Ba1 Rb2 Se4 Si1 (I-42m)
functional: PBEsol
enthalpy of formation: -1.11 eV/atom

intermetallic MoMnFeZn (F-43m)
functional: MACE-MPA-0 (machine-learned potential)
enthalpy of formation: 0.07 eV/atom

HgZn4Se2Te3 (R3m)
functional: SevenNet-0 (machine-learned potential)
enthalpy of formation: -0.48 eV/atom

Fe4CoPd3B4 (Amm2)
functional: PET-OMat-S (machine-learned potential)
enthalpy of formation: -0.09 eV/atom

Mo₄Ag₃O₁₂ (molybdenum silver oxide) (Im-3)
functional: BEEF-vdW
remark: doubtful: it includes the strain energy of another functional's geometry
enthalpy of formation: -1.50 eV/atom

CrPt6Pb (P4/mmm)
functional: r2SCAN
enthalpy of formation: -0.20 eV/atom

ZrNbPt₁₂Sb₂ (zirconium niobium platinum antimonide) (I4/mmm)
functional: vdW-DF-cx
remark: doubtful: it includes the strain energy of another functional's geometry
enthalpy of formation: -0.46 eV/atom

Cd1 Se3 Te1 Zn3 (Ima2)
functional: PBEsol
enthalpy of formation: -0.55 eV/atom

intermetallic Ti₂V₃Rh (R-3m)
functional: OFR2
enthalpy of formation: -0.29 eV/atom

intermetallic Pd₂AuSn (P4/mmm)
functional: PET-OMat-S (machine-learned potential)
enthalpy of formation: -0.37 eV/atom

MgAl2SnO6 (P-3m1)
functional: SevenNet-l3i5 (machine-learned potential)
remark: doubtful: it includes the strain energy of another functional's geometry
enthalpy of formation: -2.39 eV/atom

Na₂NiCuAs₂ (sodium nickel copper arsenide) (P-6m2)
functional: RPA@r2SCAN
remark: doubtful: it includes the strain energy of another functional's geometry
enthalpy of formation: -0.25 eV/atom

intermetallic Ti₂WAl₃ (Cmmm)
functional: PET-OMat-S (machine-learned potential)
enthalpy of formation: -0.29 eV/atom

Sn3SeTe2 (P-3m1), P-3m1 order with 17% unlike pairs
functional: SOGGA
enthalpy of formation: -0.35 eV/atom

Ge2 Ir7 Si2 (P3m1)
functional: vdW-DF-cx
remark: doubtful: it includes the strain energy of another functional's geometry
enthalpy of formation: -0.07 eV/atom

Br4 Cl1 I1 Zr2 (Cm), Cm-ordered, unlike-pair fraction 67%
functional: rev-vdW-DF2
remark: doubtful: it relaxed to a cell whose proportions differ from the given one's by over 8%
enthalpy of formation: -1.64 eV/atom

TaAu₆Sb (tantalum gold antimonide) (P4/mmm)
functional: MACE-MPA-0 (machine-learned potential)
enthalpy of formation: 0.09 eV/atom

BaCuAs (barium copper arsenide) (I4₁md)
functional: HSE06
remark: doubtful: it includes the strain energy of another functional's geometry
enthalpy of formation: -0.88 eV/atom

intermetallic IrCu₁₅ (P-6m2)
functional: r2SCAN
enthalpy of formation: 0.03 eV/atom

Fe₅Si₇ (iron silicide) (I4mm)
functional: PBEsol
enthalpy of formation: -0.41 eV/atom

Pt2 Se3 Ta1 Te3 (Cm)
functional: r2SCAN+D3(BJ)
enthalpy of formation: -0.41 eV/atom

Al2 Ge1 O6 Zn1 (P-6m2)
functional: MS2
remark: doubtful: it includes the strain energy of another functional's geometry
enthalpy of formation: -2.09 eV/atom

MnP-type VS
functional: r2SCAN
enthalpy of formation: -1.04 eV/atom
experiment: VS (B8, P63/mmc): formation enthalpy = -188 kJ/mol (298 K)

Bi1 Ge1 Se3 (R-3)
functional: r2SCAN+D3(BJ)
enthalpy of formation: -0.38 eV/atom

Ti₄Co₈Sn₃Si (titanium cobalt tin silicide) (R-3m)
functional: PBEsol
enthalpy of formation: -0.48 eV/atom

wurtzite HgSe
functional: RPA@r2SCAN
enthalpy of formation: -0.20 eV/atom
experiment: HgSe (F-43m): formation enthalpy = -43.3 kJ/mol

FeCu2Al4 (I4/mmm)
functional: MACE-MPA-0 (machine-learned potential)
enthalpy of formation: -0.27 eV/atom

intermetallic PdAuIn₃ (P2/m)
functional: PBEsol
enthalpy of formation: -0.34 eV/atom

intermetallic Ti₃W (Immm)
functional: rev-vdW-DF2
remark: doubtful: it includes the strain energy of another functional's geometry
enthalpy of formation: 0.02 eV/atom

C12H8Br2AgN4 (P-1)
functional: rVV10
remark: doubtful: the cells may be in different spin or electronic states, so their differences needn't come from the stated change
enthalpy of formation: -0.03 eV/atom

intermetallic Fe₆Co (R-3m)
functional: PBEsol
enthalpy of formation: 0.00 eV/atom

intermetallic Co₄Fe₂PtNi₃ (P4mm)
functional: PBEsol
enthalpy of formation: 0.04 eV/atom